First-principles data

transition-state theory on r2SCAN+rVV10 (no better than guessing on published processes) run on clean (0001) surface of ruthenium in comparison with amorphous Al2O3 bearing 7.2 OH per square nanometer, initial uptake of bis(ethylcyclopentadienyl)ruthenium after the inhibitor butylphosphonic acid (100 Pa; a full layer wherever it stays), precursor at 10 Pa (remark: this method missed its lab check on sticking probabilities; first steps on ideal surfaces, not a film's selectivity; one patch of a glass that a learned potential made; the slab has a lower form; this approach missed its lab check on selectivity; uptake on Ru(0001) may be too low) finished: log10 of the uptake rate on Ru(0001) over that on Al2O3 (150 °C) = -43.3